Relaxed structures from a DFT study of the C vacancy at the C core of the 90° Shockley partial in SiC (F-43m)

They can include metastable forms and reference structures, such as a clean host or a free molecule. Learned potentials proposed many of the starting structures, and made any amorphous part.

The defect in the dipole's cell (C287Si288, charge +2), relaxed in r2SCAN:
575
Lattice="15.0888 -15.1411 0.0158 16.9147 15.1411 -0.0209 0 0 12.3218" pbc="T T T"
C 15.709 -12.925 0.016
Si 17.457 -12.284 0.015
C 12.059 -10.405 0.012
Si 13.84 -9.772 0.01
C 8.446 -7.876 0.013
Si 6.599 -4.7 0.01
C 27.8 -2.868 0.038
C 6.524 -2.805 0.007
Si 2.87 -2.2 0.015
Si 14.035 -2.194 -0.001
C 2.618 -0.31 0.034
C 14.298 -0.308 0.002
C 29.302 -0.324 0.012
Si 0.804 0.326 0.014
Si 27.484 0.298 0.012
Si 6.045 0.366 0.024
C 27.275 2.188 0.003
Si 23.563 2.776 0.015
Si 29.055 2.842 -0.003
Si 12.826 2.908 -0.006
C 18.156 4.733 -0.006
C 23.561 4.688 0.009
C 12.863 4.774 -0.001
Si 19.955 5.348 -0.003
Si 25.361 5.343 -0.001
Si 14.628 5.386 -0.004
C 9.334 7.247 -0.011
C 19.967 7.248 -0.002
C 14.629 7.265 0.002
Si 11.095 7.863 0.012
Si 16.397 7.893 -0.003
Si 21.756 7.882 0.003
C 11.061 9.741 0.035
C 16.355 9.781 -0.001
C 21.73 9.786 -0.004
Si 12.809 10.387 0.015
Si 18.123 10.409 -0.005
C 18.023 12.3 -0.007
Si 14.446 12.927 0.005
Si 24.4 -2.492 0.054
Si 10.927 0.507 0.119
Si 24.527 0.162 1.221
Si 8.8 0.513 1.181
C 20.03 -10.369 1.529
Si 16.506 -9.769 1.547
C 11.136 -7.874 1.546
C 16.49 -7.883 1.543
C 21.771 -7.883 1.531
Si 18.258 -7.253 1.54
Si 23.539 -7.294 1.542
Si 12.934 -7.245 1.547
C 18.289 -5.37 1.537
C 23.524 -5.437 1.544
C 7.549 -5.3 1.546
C 12.967 -5.345 1.545
Si 20.061 -4.762 1.538
Si 9.366 -4.664 1.509
Si 14.772 -4.725 1.542
C 20.161 -2.875 1.526
C 14.882 -2.831 1.542
C 9.406 -2.731 1.452
Si 21.944 -2.296 1.54
Si 11.332 -2.154 1.524
Si 16.703 -2.201 1.532
C 22.431 -0.444 1.461
C 26.552 -0.367 1.541
C 16.964 -0.316 1.521
Si 18.806 0.308 1.495
Si 30.165 0.325 1.54
C 24.497 2.07 1.535
C 3.261 2.228 1.537
C 13.646 2.229 1.534
C 18.98 2.195 1.518
C 8.449 2.321 1.467
Si 20.819 2.787 1.518
Si 26.327 2.775 1.542
Si 4.98 2.905 1.516
Si 15.429 2.858 1.532
Si 10.202 2.954 1.523
C 15.493 4.744 1.535
C 20.858 4.694 1.532
C 26.265 4.691 1.536
C 10.217 4.801 1.532
Si 6.694 5.401 1.505
Si 11.986 5.393 1.537
Si 17.276 5.371 1.533
C 22.671 7.242 1.543
C 11.98 7.261 1.546
C 17.287 7.262 1.536
Si 13.742 7.888 1.541
Si 19.07 7.888 1.536
C 13.699 9.769 1.546
C 19.036 9.786 1.536
Si 15.454 10.406 1.538
Si 20.817 10.425 1.535
C 15.355 12.293 1.535
Si 17.1 12.934 1.531
C 16.882 14.826 1.529
C 13.054 -12.924 1.558
Si 14.817 -12.289 1.557
C 14.74 -10.401 1.551
Si 11.147 -9.785 1.553
Si 7.546 -7.234 1.557
Si 25.257 -4.803 1.594
C 3.821 -2.816 1.558
Si 5.605 -2.153 1.569
Si 26.914 -2.225 1.579
C 5.333 -0.262 1.613
C 11.739 -0.292 1.584
Si 3.471 0.345 1.567
Si 13.501 0.341 1.551
Si 22.665 5.315 1.554
C 25.185 -2.864 1.658
C 9.089 -0.276 2.911
Si 8.594 -2.112 3.026
C 19.64 -0.346 3.03
Si 21.498 0.237 2.978
Si 7.579 2.953 3.016
C 7.579 4.803 3.04
C 15.715 -12.924 3.097
Si 17.463 -12.284 3.096
C 12.061 -10.406 3.093
C 17.395 -10.402 3.087
Si 13.841 -9.772 3.09
Si 19.147 -9.762 3.079
C 8.444 -7.887 3.093
C 13.826 -7.879 3.086
C 19.128 -7.891 3.079
Si 15.608 -7.252 3.083
Si 20.889 -7.279 3.076
Si 10.238 -7.229 3.084
C 15.645 -5.362 3.08
C 20.895 -5.423 3.078
C 10.255 -5.3 3.071
Si 22.655 -4.852 3.09
Si 12.08 -4.702 3.084
Si 17.429 -4.735 3.077
Si 6.65 -4.645 3.092
C 22.656 -3.029 3.089
C 27.817 -2.869 3.096
C 12.163 -2.8 3.091
C 17.542 -2.846 3.07
C 6.644 -2.673 3.092
Si 2.862 -2.202 3.092
Si 14.025 -2.188 3.083
Si 19.337 -2.229 3.062
C 2.625 -0.309 3.093
C 14.297 -0.303 3.099
C 29.305 -0.318 3.062
Si 0.819 0.326 3.083
Si 16.116 0.329 3.071
Si 27.458 0.306 3.058
Si 10.867 0.358 3.093
C 21.711 2.121 3.067
C 11.015 2.245 3.057
C 16.29 2.216 3.067
C 27.267 2.195 3.083
C 5.826 2.346 3.068
Si 23.584 2.667 3.117
Si 18.096 2.841 3.059
Si 29.05 2.841 3.077
Si 12.792 2.866 3.07
C 23.574 4.627 3.092
C 12.843 4.747 3.075
C 18.162 4.734 3.068
Si 25.362 5.325 3.081
Si 9.341 5.406 3.067
Si 14.617 5.373 3.074
Si 19.962 5.35 3.069
C 9.333 7.261 3.072
C 14.622 7.256 3.078
C 19.977 7.258 3.073
Si 11.095 7.872 3.083
Si 16.393 7.888 3.076
Si 21.772 7.896 3.077
C 11.067 9.747 3.099
C 16.351 9.777 3.076
C 21.76 9.823 3.073
Si 12.814 10.39 3.084
Si 18.119 10.407 3.074
C 18.018 12.298 3.07
Si 14.453 12.933 3.07
Si 5.999 0.501 3.202
Si 24.3 -2.299 3.292
C 23.737 -0.676 4.173
Si 8.118 0.517 4.268
C 22.278 -0.534 4.5
C 13.046 -12.929 4.64
Si 14.813 -12.294 4.638
C 14.737 -10.405 4.632
C 20.03 -10.366 4.628
Si 11.154 -9.774 4.633
Si 16.503 -9.773 4.628
C 11.14 -7.869 4.624
C 16.486 -7.888 4.624
C 21.775 -7.882 4.616
Si 18.253 -7.259 4.619
Si 23.541 -7.284 4.631
Si 7.544 -7.238 4.632
Si 12.935 -7.244 4.624
C 18.277 -5.383 4.619
C 23.538 -5.429 4.636
C 7.547 -5.305 4.631
C 12.969 -5.347 4.619
Si 20.045 -4.781 4.619
Si 9.362 -4.667 4.623
Si 14.772 -4.727 4.619
C 20.109 -2.912 4.617
C 3.805 -2.833 4.626
C 14.884 -2.836 4.616
C 9.4 -2.734 4.621
Si 21.864 -2.366 4.619
Si 26.955 -2.256 4.645
Si 5.576 -2.156 4.629
Si 11.295 -2.155 4.647
Si 16.699 -2.203 4.608
C 26.736 -0.369 4.603
C 16.957 -0.318 4.599
Si 3.417 0.339 4.648
Si 13.446 0.348 4.637
Si 18.775 0.311 4.573
Si 30.172 0.32 4.605
C 3.255 2.228 4.625
C 13.637 2.229 4.612
C 18.965 2.199 4.595
C 8.439 2.322 4.552
Si 20.796 2.802 4.593
Si 26.353 2.816 4.639
Si 4.978 2.91 4.622
Si 10.196 2.911 4.593
Si 15.427 2.854 4.606
C 15.492 4.742 4.612
C 20.85 4.703 4.606
C 26.283 4.715 4.624
C 10.214 4.774 4.602
Si 22.661 5.311 4.619
Si 6.696 5.401 4.592
Si 11.98 5.386 4.614
Si 17.276 5.367 4.609
C 22.67 7.239 4.614
C 11.976 7.257 4.62
C 17.285 7.258 4.614
Si 13.74 7.883 4.617
Si 19.068 7.884 4.613
C 13.7 9.76 4.619
C 19.032 9.779 4.612
Si 15.454 10.404 4.616
Si 20.812 10.416 4.612
C 15.358 12.293 4.611
Si 17.104 12.934 4.61
C 16.898 14.827 4.603
Si 25.287 -4.812 4.672
C 25.275 -2.962 4.72
C 5.179 -0.287 4.681
C 11.578 -0.267 4.687
C 24.572 2.115 4.709
Si 25.015 0.269 5.058
C 7.824 -0.287 5.982
Si 19.315 -2.226 6.146
Si 8.319 -2.148 6.099
C 19.608 -0.342 6.102
Si 16.103 0.326 6.137
Si 21.455 0.255 6.065
Si 27.574 0.267 6.135
C 21.684 2.149 6.123
C 16.283 2.214 6.146
C 5.874 2.255 6.147
C 11.068 2.348 6.148
Si 18.088 2.841 6.138
Si 7.585 2.937 6.104
C 18.156 4.731 6.148
C 7.578 4.789 6.125
Si 19.955 5.347 6.148
Si 9.342 5.389 6.142
C 9.336 7.242 6.149
C 15.711 -12.926 6.181
Si 17.458 -12.283 6.177
C 12.055 -10.411 6.176
C 17.395 -10.398 6.169
Si 13.837 -9.775 6.173
Si 19.145 -9.745 6.162
C 8.442 -7.882 6.175
C 13.821 -7.881 6.167
C 19.133 -7.874 6.16
Si 15.604 -7.254 6.164
Si 20.901 -7.26 6.157
Si 10.24 -7.239 6.164
C 15.638 -5.363 6.162
C 20.92 -5.388 6.16
C 10.269 -5.326 6.151
Si 22.692 -4.795 6.176
Si 6.598 -4.702 6.17
Si 12.087 -4.714 6.16
Si 17.422 -4.737 6.158
C 22.745 -2.913 6.177
C 27.836 -2.906 6.178
C 6.523 -2.806 6.167
C 12.191 -2.82 6.158
C 17.524 -2.847 6.154
Si 2.87 -2.201 6.176
Si 14.031 -2.195 6.156
C 2.622 -0.311 6.198
C 14.296 -0.31 6.154
C 29.364 -0.333 6.155
Si 0.811 0.324 6.18
Si 6.044 0.365 6.186
C 27.269 2.161 6.18
Si 23.537 2.751 6.196
Si 29.047 2.836 6.167
Si 12.826 2.908 6.151
C 23.552 4.673 6.17
C 12.862 4.775 6.155
Si 25.353 5.332 6.162
Si 14.628 5.387 6.154
C 19.967 7.247 6.153
C 14.628 7.266 6.159
Si 11.097 7.859 6.168
Si 16.396 7.892 6.156
Si 21.757 7.877 6.155
C 11.072 9.722 6.192
C 16.353 9.78 6.157
C 21.729 9.783 6.152
Si 12.819 10.366 6.164
Si 18.121 10.408 6.155
C 18.023 12.299 6.154
Si 14.466 12.914 6.157
Si 24.515 -2.303 6.31
Si 10.928 0.506 6.28
C 25.096 -0.49 6.83
Si 8.802 0.511 7.34
C 26.594 -0.487 7.541
C 9.407 -2.732 7.613
C 22.15 -0.39 7.633
C 8.45 2.319 7.627
C 13.052 -12.933 7.722
Si 14.814 -12.293 7.72
C 14.737 -10.405 7.712
C 20.03 -10.371 7.69
Si 11.131 -9.8 7.715
Si 16.503 -9.771 7.708
C 11.128 -7.884 7.708
C 16.487 -7.885 7.704
C 21.772 -7.888 7.693
Si 12.927 -7.252 7.708
Si 18.255 -7.254 7.7
Si 23.541 -7.301 7.701
Si 7.543 -7.232 7.715
C 23.536 -5.455 7.708
C 12.961 -5.35 7.706
C 18.283 -5.373 7.697
C 7.548 -5.298 7.706
Si 20.054 -4.76 7.695
Si 9.365 -4.664 7.669
Si 14.765 -4.729 7.703
C 20.133 -2.875 7.688
C 3.82 -2.818 7.719
C 14.87 -2.835 7.703
Si 21.903 -2.281 7.691
Si 26.959 -2.326 7.73
Si 5.605 -2.154 7.73
Si 11.333 -2.154 7.685
Si 16.683 -2.204 7.692
C 11.743 -0.293 7.744
C 16.927 -0.317 7.681
Si 3.471 0.343 7.732
Si 13.504 0.339 7.71
Si 18.743 0.312 7.653
Si 30.165 0.316 7.703
C 3.261 2.227 7.7
C 13.648 2.228 7.693
C 18.958 2.198 7.678
Si 26.267 2.733 7.715
Si 20.789 2.806 7.679
Si 4.98 2.904 7.678
Si 15.431 2.855 7.692
Si 10.203 2.951 7.683
C 15.494 4.743 7.695
C 20.847 4.707 7.691
C 26.243 4.668 7.7
C 10.218 4.796 7.692
Si 22.653 5.329 7.709
Si 6.694 5.399 7.665
Si 11.987 5.388 7.697
Si 17.277 5.369 7.692
C 22.667 7.25 7.7
C 11.983 7.251 7.706
C 17.286 7.261 7.696
Si 13.742 7.882 7.703
Si 19.069 7.887 7.695
C 13.702 9.76 7.71
C 19.035 9.785 7.697
Si 15.455 10.4 7.702
Si 20.817 10.424 7.694
C 15.359 12.287 7.7
Si 17.102 12.931 7.696
C 16.883 14.822 7.697
Si 25.281 -4.84 7.766
C 5.332 -0.264 7.775
C 24.373 2.112 7.788
C 25.255 -2.999 7.851
Si 23.89 0.242 8.005
C 9.091 -0.276 9.072
C 17.393 -10.404 9.248
Si 19.145 -9.764 9.24
C 13.82 -7.886 9.246
C 19.126 -7.893 9.239
Si 15.603 -7.256 9.243
Si 20.887 -7.282 9.233
Si 10.235 -7.229 9.244
C 15.638 -5.366 9.24
C 20.892 -5.425 9.234
C 10.255 -5.3 9.232
Si 22.654 -4.861 9.231
Si 12.078 -4.703 9.245
Si 17.42 -4.738 9.236
C 22.658 -3.036 9.221
C 17.522 -2.849 9.231
Si 14.022 -2.19 9.247
Si 19.305 -2.227 9.221
Si 8.595 -2.112 9.187
C 19.538 -0.339 9.206
C 29.256 -0.331 9.211
Si 16.11 0.328 9.243
Si 21.325 0.266 9.161
Si 27.383 0.27 9.179
C 11.017 2.243 9.218
C 16.287 2.215 9.233
C 21.655 2.152 9.239
C 27.241 2.166 9.235
C 5.826 2.344 9.229
Si 18.09 2.841 9.227
Si 29.033 2.824 9.231
Si 7.579 2.949 9.176
Si 12.794 2.864 9.231
C 12.844 4.744 9.237
C 18.16 4.735 9.232
C 7.579 4.798 9.2
Si 25.351 5.334 9.241
Si 9.342 5.397 9.227
Si 14.618 5.371 9.237
Si 19.958 5.355 9.235
C 9.335 7.248 9.233
C 14.622 7.255 9.243
C 19.976 7.261 9.236
Si 16.392 7.886 9.239
Si 21.77 7.902 9.238
C 16.35 9.776 9.242
C 21.76 9.826 9.234
Si 18.118 10.405 9.238
C 18.016 12.296 9.236
Si 14.452 12.923 9.236
C 15.714 -12.927 9.259
Si 17.462 -12.286 9.257
C 12.049 -10.42 9.252
Si 13.833 -9.78 9.25
C 8.441 -7.881 9.254
Si 6.65 -4.643 9.253
C 27.829 -2.892 9.283
C 12.161 -2.801 9.254
C 6.644 -2.672 9.253
Si 2.86 -2.203 9.256
C 2.619 -0.31 9.259
C 14.294 -0.304 9.266
Si 0.811 0.324 9.25
Si 10.87 0.357 9.254
Si 23.517 2.774 9.302
C 23.543 4.689 9.271
Si 11.102 7.847 9.252
C 11.081 9.703 9.275
Si 12.818 10.368 9.258
Si 24.329 -2.352 9.364
Si 6 0.499 9.363
C 23.805 -0.531 9.807
Si 8.119 0.516 10.428
C 22.3 -0.525 10.527
Si 21.868 -2.347 10.722
C 8.439 2.321 10.713
C 13.039 -12.933 10.794
Si 14.809 -12.298 10.795
C 14.734 -10.408 10.791
C 20.028 -10.369 10.788
Si 11.152 -9.775 10.791
Si 16.501 -9.774 10.788
C 11.139 -7.869 10.783
C 16.484 -7.889 10.784
C 21.771 -7.888 10.774
Si 18.251 -7.26 10.778
Si 23.539 -7.298 10.784
Si 7.544 -7.231 10.794
Si 12.935 -7.245 10.785
C 18.275 -5.381 10.776
C 23.531 -5.443 10.785
C 7.548 -5.301 10.792
C 12.969 -5.348 10.781
Si 20.042 -4.778 10.767
Si 25.284 -4.848 10.818
Si 9.363 -4.665 10.784
Si 14.772 -4.727 10.781
C 20.112 -2.903 10.76
C 3.805 -2.833 10.788
C 14.884 -2.836 10.781
C 9.401 -2.733 10.783
Si 26.941 -2.251 10.81
Si 5.576 -2.156 10.79
Si 11.295 -2.155 10.81
Si 16.698 -2.204 10.777
C 26.665 -0.366 10.788
C 5.179 -0.287 10.843
C 16.953 -0.318 10.782
Si 3.417 0.339 10.809
Si 13.446 0.348 10.804
Si 18.767 0.314 10.767
Si 30.123 0.317 10.769
C 3.255 2.228 10.785
C 13.637 2.229 10.777
C 18.958 2.201 10.773
C 24.545 2.16 10.841
Si 20.784 2.811 10.773
Si 26.343 2.819 10.79
Si 4.978 2.908 10.782
Si 10.196 2.91 10.754
Si 15.427 2.854 10.773
C 15.492 4.741 10.776
C 20.845 4.713 10.78
C 26.278 4.717 10.779
C 10.214 4.772 10.765
Si 22.648 5.345 10.795
Si 6.695 5.395 10.75
Si 11.982 5.38 10.78
Si 17.276 5.367 10.774
C 11.979 7.248 10.793
C 17.286 7.258 10.778
C 22.664 7.259 10.784
Si 13.741 7.881 10.787
Si 19.069 7.884 10.778
C 13.699 9.762 10.798
C 19.033 9.779 10.776
Si 15.452 10.405 10.784
Si 20.812 10.417 10.775
C 15.35 12.296 10.783
Si 17.097 12.934 10.776
C 16.868 14.826 10.767
C 25.253 -2.967 10.852
C 11.579 -0.267 10.85
Si 24.888 0.268 11.015
C 7.825 -0.287 12.143
Si 21.609 0.236 12.206
C 17.393 -10.4 12.329
Si 19.143 -9.749 12.321
C 13.824 -7.877 12.327
C 19.128 -7.878 12.319
Si 15.607 -7.252 12.325
Si 20.892 -7.273 12.314
Si 10.244 -7.235 12.325
C 15.643 -5.36 12.323
C 20.901 -5.404 12.313
C 10.271 -5.323 12.312
Si 22.662 -4.845 12.317
Si 12.09 -4.712 12.322
Si 17.429 -4.734 12.319
C 22.68 -2.965 12.297
C 12.193 -2.818 12.321
C 17.543 -2.844 12.316
Si 19.343 -2.225 12.306
Si 8.32 -2.147 12.26
C 19.694 -0.346 12.269
Si 16.108 0.328 12.313
C 21.724 2.141 12.285
C 16.283 2.215 12.314
C 5.874 2.255 12.307
C 11.067 2.349 12.311
Si 18.089 2.842 12.311
Si 7.586 2.938 12.264
C 7.578 4.791 12.286
Si 9.342 5.391 12.303
